tetragonal Li2CaGeO4 (space group I-42m, tetragonal), (001) surface plane, outermost layer half a plane of Li, subsurface 2 O, from the bulk band edges by HSE06 → electron affinity χ -0.02 eV
Zr9Co7In14 (space group Fm-3m), (100) surface, ending in half a plane of In over Co by r²SCAN → μ_loc (topmost Co atoms) 1.12 μB
monoclinic TlAg2RuBr8 (space group P2/m, monoclinic) by r²SCAN+rVV10 → distance between the nearest ruthenium and bromine atoms 2.48 Å, distance between the nearest silver and bromine atoms 2.75 Å, distance between the nearest thallium and bromine atoms 2.82 Å
MgAu2F8 (space group P21/c), self-trapped hole by r²SCAN → stabilisation energy of the self-trapped state 0.66 eV, trap level above the valence band edge 1.69 eV, distortion energy E_dist 1.03 eV, activation energy for hopping 0.17 eV
ζ-Nb2O5, native oxygen interstitial (O_{i}) by HSE06 → ZPL energy for electron capture by the +1 charge state 2.21 eV, Franck-Condon shift dFC for capture of an electron by a center of charge +1 1.42 eV
SbPS4 (space group P-1), Co on Sb's site, site 2i at 0.41 0.48 0.84, in the growth that favours it most by r²SCAN+rVV10 with HSE06 band edges (remark: further charges may be stable) → defect formation energy at the valence band maximum (q = 0) 0.90 eV, defect formation energy at the valence band maximum (q = -1) 2.08 eV, defect formation energy at the valence band maximum (q = -2) 5.04 eV
pyrite-type ZnSe2, (100) surface plane, outermost layer Se, subsurface Zn, from the bulk band edges by HSE06 → IP 5.38 eV
baddeleyite (ZrO2), fluorine-carbon pair (F_{i}–C_{O}) by HSE06 (remark: C_O–F_i can rearrange into a lower defect; shallow levels aren't counted) → lowest stable charge state -3 e
BaSi4O9 (space group P321) by r²SCAN with HSE06 band edges (remark: only lower bounds) → depth of the n-type pinning level below EC 0.83 eV
tetragonal CaRu2As2 (space group I4/mmm, tetragonal), (101) surface plane, outermost layer As, subsurface Ru by r²SCAN → γ_surf 1.48 J/m²
breyite (CaSiO3), lithium at the calcium position (Li_{Ca}), Wyckoff site 2i, x = 0.41, y = 0.77, z = 0.35 by HSE06 (remark: further charges may be stable) → (+/−) defect level above the top of the valence band 1.00 eV, (+/−) defect level below the bottom of the conduction band 5.61 eV
monoclinic C24H18Cu2I2N4O3 (space group C2, monoclinic), hydrogen vacancy defect (Vac_{H}), 4c position, (x, y, z) = (0.13, 0.89, 0.68) by r²SCAN+rVV10 with HSE06 band edges (remark: further charges may be stable) → ZPL energy for electron capture by the 0 charge state 1.31 eV, Franck-Condon shift dFC for capture of an electron by a center of charge 0 0.37 eV, average phonon energy ⟨ħω⟩ for electron trapping at a defect of charge 0 107 meV, classical energy barrier to non-radiative electron capture by the defect in charge state 0 0.59 eV, Eem (radiative e⁻ capture, initial charge 0) 0.94 eV, PL FWHM (300 K, electron capture, initial charge 0) 0.48 eV
cristobalite-like GeSe2 (space group I-42d, tetragonal), bromine at the selenium position (Br_{Se}) by HSE06 (remark: further charges may be stable) → (+/−) defect level above the top of the valence band 1.48 eV, (+/−) defect level below the bottom of the conduction band 0.98 eV
AgCu3F9 (space group P21/m), (010) surface, ending in AgF2 (out of AgF3) over 3 F by r²SCAN → work function φ 7.04 eV
β-Si3N4, titanium-magnesium pair (Ti_{Si}–Mg_{Si}) by HSE06 (remark: the host may rearrange around Mg_Si–Ti_Si(+1)) → binding energy of the complex for Fermi level at the valence band maximum (energy cost of separating the pair) 0.79 eV
tetragonal SrGe2P2 (space group P4_2mc, tetragonal), phosphorus vacancy defect (Vac_{P}) by r²SCAN with HSE06 band edges → (+/0) defect level above the top of the valence band 0.53 eV, (+/0) defect level below the bottom of the conduction band 0.59 eV, (0/−) defect level above the top of the valence band 0.64 eV, (0/−) defect level below the bottom of the conduction band 0.49 eV
YMo2SbO9 (space group C2/c), F on O's site, site 8f at 0.08 0.01 0.9, in the growth that favours it most by r²SCAN with HSE06 band edges → defect formation energy at mid-gap 0.62 eV
trigonal BaMg2Bi2 (space group P-3m1, trigonal), carbon at the bismuth position (C_{Bi}) by r²SCAN+rVV10 with HSE06 band edges → (0/−) defect level above the top of the valence band 0.02 eV, (0/−) defect level below the bottom of the conduction band 1.10 eV
HfO2 (space group Pca21), Si on Hf's site next to Y on Hf's site by r²SCAN → (0/−) defect level above the top of the valence band 0.40 eV, (−/3−) defect level above the top of the valence band 4.44 eV
monoclinic Cu2HgSnSeS3 (space group Cm, monoclinic), antimony at the tin position (Sb_{Sn}), at the chemical potential limit most favorable to the defect by r²SCAN with HSE06 band edges (remark: further charges may be stable) → defect formation energy at the valence band maximum (q = +1) 0.21 eV
cubic NdNi4Cd (space group F-43m, cubic), (311) surface plane, outermost layer half a plane of Ni, subsurface Nd and, on the other side, outermost layer half a plane of Ni, subsurface Cd by r²SCAN → average surface formation energy 1.66 J/m², azimuthally averaged mean surface stress (tensile > 0) 2.0 N/m
orthorhombic K2PtTe2 (space group Immm, orthorhombic), (010) surface plane, outermost layer Te, subsurface K2Pt, from the bulk band edges by r²SCAN+rVV10 → IP 4.90 eV
CaMg2Bi2 (space group P-3m1), interstitial Ca by HSE06 (remark: further charges may be stable) → (2+/+) defect level above the top of the valence band 1.10 eV, (2+/+) defect level below the bottom of the conduction band 0.02 eV, (+/0) defect level above the top of the valence band 1.12 eV, (+/0) defect level below the bottom of the conduction band 0.00 eV
chalcopyrite MgSnAs2 (space group I-42d), (110) surface, ending in MgSnAs2 over MgSnAs2, from the bulk band edges by r²SCAN+rVV10 → electron affinity χ 4.33 eV